* ZnY6Te3S2 (C2/m), phosphorus at the tellurium position (site 1 of 2), 1-in-9 replacement: DFT-PBEsol substitution energy -0.28 eV